Calculated properties

yttrium oxyorthogermanate (Y₂GeO₅) in P2₁/c, No. 14 by DFT-r2SCAN => bulk modulus B_0 123 GPa
TiTaRh₂ in P4/mmm, No. 123 by DFT-r2SCAN => bare Drude plasma energy 5.60 eV, lowest unscreened intraband plasma energy over electric-field directions 4.83 eV, lowest plasmon frequency 10.26 eV, opaque-surface solar absorptance α_sol 39 %, light transmittance τ_v of a 10 nm layer 18 %, energy width ΔE of the hyperbolic window 0.00 eV
Y6GaP2Se3 in C2/m by DFT-r2SCAN => principal component of the electric field gradient at the gallium site 6.68 ×10²¹ V/m², quadrupole asymmetry parameter for gallium 0.23, magnitude of e²qQ/h at the Ga site 27.6 MHz, highest zero-field quadrupole resonance frequency of the Ga nuclei 13.9 MHz, principal component of the electric field gradient at the phosphorus site 0.60 ×10²¹ V/m², quadrupole asymmetry parameter for phosphorus 0.02
Hf₅Mn₄Al in P4/mmm, No. 123 by DFT-r2SCAN => principal component of the electric field gradient at the aluminum site -0.39 ×10²¹ V/m², quadrupole asymmetry parameter for aluminum 0.00, magnitude of e²qQ/h at the Al site 1.38 MHz, highest zero-field quadrupole resonance frequency of the Al nuclei 0.413 MHz
C₁₂H₁₄N₄O₄Zn in C2/c, No. 15 by r2SCAN+rVV10 => bulk/shear modulus ratio 4.45, longitudinal wave speed c_L 3.66 km s⁻¹, transverse speed of sound 1.52 km s⁻¹, average speed of sound 1.72 km s⁻¹, Debye temperature θ_D 240 K, minimum phonon thermal conductivity 0.82 W/m·K
Sr₂NiPdN in P4/mmm, No. 123 by DFT-r2SCAN => Sr 4d partial density of states at the Fermi level per eV per Sr atom 0.25, Ni 3d partial density of states at the Fermi level per eV per Ni atom 0.72, Pd 4d partial density of states at the Fermi level per eV per Pd atom 0.068, N 2p partial density of states at the Fermi level per eV per N atom 0.43
Rb₂NaI₃ in Immm, No. 71 by r2SCAN+rVV10 => V/N 43.3 Å³/atom
6H-perovskite Ba₃NiRu₂O₉ by r2SCAN+U => bulk/shear modulus ratio 2.05, longitudinal wave speed c_L 5.49 km s⁻¹, transverse speed of sound 2.99 km s⁻¹, average speed of sound 3.33 km s⁻¹, Debye temperature θ_D 416 K, minimum phonon thermal conductivity 1.1 W/m·K
NiTa8C4S8 in R-3m by DFT-r2SCAN => n(Ni 3d) per atom summed over filled states 8.6, centre of gravity of the occupied Ni 3d states with respect to the Fermi energy -2.98 eV, n(Ta 5d) per atom summed over filled states 3.8, n(C 2p) per atom summed over filled states 3.4, centre of gravity of the occupied C 2p states with respect to the Fermi energy -5.14 eV, n(S 3p) per atom summed over filled states 4.5
Fe₃Ni₂Ir in Cmmm, No. 65 by DFT-r2SCAN => average QTAIM atomic volume of Fe 10.4 Å^3, average QTAIM atomic volume of Ni 11.7 Å^3, average QTAIM atomic volume of Ir 16.9 Å^3
RbLi3Zn4F12 in Im-3 by DFT-r2SCAN => mean atoms-in-molecules (AIM) charge on Rb 0.89 e, mean atoms-in-molecules (AIM) charge on Li 0.93 e, mean atoms-in-molecules (AIM) charge on Zn 1.51 e, mean atoms-in-molecules (AIM) charge on F -0.81 e
Ca₂ScPt₇As₃ in I4̄m2, No. 119 by DFT-r2SCAN => magnitude of e²qQ/h at the Sc site 1.22 MHz, highest zero-field quadrupole resonance frequency of the Sc nuclei 0.260 MHz